Relaxed structures from a DFT study of these cases:
- an O vacancy with 2 Y in place of 2 Hf beside it near the interface of monoclinic HfO2(001) on amorphous SiO2
- an O vacancy near the interface of monoclinic HfO2(001) on amorphous SiO2

They can include metastable forms and reference structures, such as a clean host or a free molecule. Learned potentials proposed many of the starting structures, and made any amorphous part.

A periodic cell (Hf48O177Si39Y2, charge -2), relaxed in HSE06:
266
Lattice="11.4649 0 0 0.1224 11.5557 0 0 0 26.6217" pbc="T T T"
O 10.522 1.804 0.116
O 0.532 4.062 0.057
O 2.883 8.624 0.071
O 7.956 8.822 0.109
O 3.472 11.306 0.085
O 1.175 6.721 0.186
O 6.197 4.141 0.296
O 2.785 2.285 0.484
O 9.648 5.286 0.513
O 0.598 9.297 0.491
O 7.468 0.252 0.606
O 5.464 7.033 0.734
Hf 5.699 11.394 0.719
Hf 3.565 6.778 0.967
Hf 10.016 8.996 0.991
Hf 0.805 2.21 1.239
Hf 7.787 4.466 1.259
Hf 9.133 0.764 1.42
Hf 4.76 3.183 1.389
Hf 0.153 5.571 1.596
Hf 2.423 10.073 1.556
O 3.661 4.894 1.748
Hf 6.842 7.967 1.692
O 1.231 0.3 1.781
O 8.348 2.666 1.819
O 5.904 9.723 1.901
O 10.664 7.342 2.009
O 5.493 1.426 2.343
O 7.758 6.147 2.45
O 10.147 10.665 2.394
O 0.932 3.759 2.535
O 3.308 8.339 2.551
O 10.854 1.715 2.748
O 8.643 8.638 2.723
O 6.325 3.985 2.814
O 1.713 6.247 2.815
O 3.892 10.933 2.758
O 3.545 2.821 3.172
O 10.343 5.091 3.205
O 1.258 9.703 3.247
O 8.152 0.528 3.268
O 5.894 7.555 3.475
Hf 7.185 2.278 3.704
Hf 2.658 4.596 3.707
Hf 9.531 6.952 3.735
Hf 0.367 11.534 3.676
Hf 4.865 9.334 3.764
Hf 3.994 1.035 4.021
Hf 8.693 10.281 4.125
Hf 10.905 3.338 4.173
Hf 6.346 5.665 4.187
Hf 1.801 7.914 4.155
O 1.974 0.708 4.429
O 8.905 2.986 4.515
O 4.355 5.348 4.479
O 6.687 9.987 4.474
O 11.266 7.504 4.601
O 5.889 1.299 5.018
O 10.576 10.548 5.048
O 1.349 3.627 5.076
O 8.246 5.925 5.084
O 3.667 8.243 5.143
O 4.415 10.71 5.347
O 11.212 1.456 5.353
O 6.659 3.759 5.359
O 2.119 6.071 5.427
O 9.008 8.383 5.373
O 3.616 2.071 5.799
O 10.539 4.407 5.916
O 1.392 9.005 5.898
O 8.308 11.319 5.896
O 5.987 6.591 6.025
Hf 1.648 1.702 6.316
Hf 6.313 10.951 6.318
Hf 8.529 4.015 6.353
Hf 3.969 6.327 6.416
Hf 10.899 8.6 6.389
Hf 5.333 2.713 6.705
Hf 9.941 0.395 6.752
Hf 0.831 5.027 6.813
Hf 7.723 7.355 6.803
Hf 3.14 9.626 6.784
O 4.422 4.5 7.127
O 6.782 9.153 7.126
O 9.057 2.231 7.178
O 2.268 11.467 7.16
O 11.461 6.881 7.324
O 6.235 1.026 7.672
O 1.645 3.302 7.661
O 8.602 5.646 7.693
O 4.036 7.951 7.725
O 10.908 10.252 7.657
O 7.067 3.559 7.949
O 4.814 10.508 7.939
O 0.148 1.21 7.967
O 9.409 8.156 8.024
O 2.517 5.835 8.093
O 4.162 2.314 8.354
O 8.793 0.03 8.48
O 11.149 4.646 8.531
O 2.012 9.246 8.515
O 6.71 7.048 8.63
Hf 7.899 1.837 8.945
Hf 3.445 4.149 9.038
Hf 5.7 8.843 8.984
Hf 1.209 11.107 8.992
Hf 10.298 6.461 9.087
Hf 0.124 2.844 9.349
Hf 4.703 0.581 9.351
Hf 7.179 5.192 9.354
Hf 9.418 9.814 9.373
Hf 2.516 7.506 9.541
O 5.204 4.883 9.735
O 7.464 9.45 9.797
O 2.802 0.108 9.941
O 9.615 2.344 9.906
O 1.93 3.318 10.241
O 9.089 5.224 10.203
O 0.597 6.715 10.169
O 11.294 10.135 10.209
O 6.544 0.868 10.337
O 4.434 7.727 10.27
O 0.488 1.029 10.55
O 7.318 3.279 10.53
O 5.241 10.265 10.537
O 9.793 7.878 10.693
O 4.346 2.1 10.783
O 3.013 5.624 10.753
O 2.062 8.747 11.113
O 9.009 11.057 11.069
O 11.165 3.85 11.186
O 7.003 6.058 11.3
Hf 9.149 3.643 11.55
Hf 4.979 6.033 11.586
Hf 7.093 10.517 11.617
Y 2.422 1.551 11.681
Hf 10.662 0.027 11.81
Hf 1.31 4.889 11.81
Hf 0.144 8.25 11.771
Hf 5.989 2.273 11.898
Y 4.064 9.088 12.196
Hf 8.373 7.138 12.48
O 7.867 8.976 12.496
O 5.066 4.099 12.591
O 1.414 6.822 12.693
O 5.355 7.538 12.688
O 11.026 9.88 12.706
O 2.503 3.474 12.802
O 7.183 0.707 12.914
O 9.658 1.641 12.868
O 9.27 5.04 13.01
O 7.609 3.096 13.064
O 0.857 0.54 13.155
O 4.523 1.29 13.174
O 5.563 10.427 13.177
O 10.435 7.134 13.257
Si 3.763 4.107 13.579
O 0.347 4.753 13.565
Si 8.238 1.722 13.653
O 3.475 5.693 13.685
Si 2.672 7.196 13.745
Si 10.517 5.593 13.912
Si 4.966 0.064 14.143
O 8.048 6.947 14.446
O 1.474 9.764 14.376
Si 0.759 11.243 14.497
O 3.824 10.989 14.943
O 4.033 3.379 14.966
O 10.689 11.081 15.051
O 8.14 1.696 15.289
O 1.972 7.31 15.284
O 5.894 0.503 15.385
O 10.329 5.348 15.521
Si 1.488 8.784 15.688
O 8.877 9.17 15.669
O 1.445 0.366 15.757
Si 8.205 7.687 15.836
Si 10.241 9.905 16.083
Si 6.819 1.48 16.24
O 11.43 8.814 16.219
Si 2.881 11.097 16.243
Si 4.578 3.601 16.455
O 6.746 7.809 16.497
O 6.027 2.871 16.573
O 4.637 5.192 16.713
O 2.457 9.597 16.726
Si 10.241 5.838 17.047
O 9.047 6.918 17.021
O 3.462 2.974 17.441
O 3.436 0.338 17.473
O 0.166 6.517 17.52
O 10.068 10.586 17.525
O 7.14 0.79 17.674
O 4.532 7.731 17.697
Si 6.044 8.329 17.823
Si 4.165 6.164 17.916
O 6.301 9.912 17.869
O 10.005 4.692 18.222
O 2.61 6.004 18.224
Si 3.047 1.678 18.294
O 1.478 1.641 18.668
Si 6.975 11.117 18.704
Si 1.166 6.415 18.767
Si 9.976 10.7 19.111
O 5.013 5.636 19.19
O 6.606 7.74 19.24
O 8.385 10.771 19.446
O 10.668 0.457 19.558
O 3.929 1.744 19.635
O 1.261 7.81 19.557
Si 10.697 4.427 19.688
O 0.595 5.291 19.774
O 5.868 11.394 19.843
Si 0.385 1.503 19.859
O 10.689 9.459 19.884
O 11.087 2.903 19.983
Si 6.111 6.436 20.047
O 7.358 5.471 20.325
O 1.762 10.194 20.434
Si 0.669 8.987 20.457
Si 4.767 0.82 20.647
O 9.759 4.852 20.935
O 1.182 1.06 21.22
O 3.645 0.029 21.542
O 5.798 1.747 21.46
O 5.396 6.811 21.461
Si 8.297 5.021 21.554
Si 2.167 11.276 21.583
O 5.192 4.2 21.99
O 0.519 8.518 22.007
O 7.715 3.602 22.14
Si 6.217 3.003 22.358
Si 5.005 5.703 22.569
O 8.278 6.204 22.68
O 1.699 10.615 23.007
O 3.52 5.828 23.121
Si 0.735 9.332 23.392
O 5.995 5.847 23.836
O 6.045 2.442 23.872
O 10.764 9.802 23.935
Si 7.389 6.613 23.991
O 10.133 0.681 24.341
O 7.11 8.17 24.259
O 11.242 2.954 24.428
O 1.709 4.64 24.365
O 8.279 10.398 24.498
O 3.536 1.409 24.58
Si 3.211 5.153 24.573
O 1.334 8.405 24.57
O 10.714 5.472 24.75
Si 9.805 10.747 24.809
Si 4.808 2.408 24.895
O 4.153 3.872 24.902
Si 0.332 4.33 25.076
Si 11.109 1.579 25.22
O 8.159 6.02 25.284
Si 7.277 9.408 25.315
O 1.143 1.025 25.65
O 3.447 6.188 25.723
O 5.949 10.188 25.73
Si 9.697 6.199 25.772
Si 2.774 1.069 25.976
O 10.152 7.703 26
Si 1.385 8.201 26.177
O 5.223 1.822 26.359
O 9.982 10.736 26.417
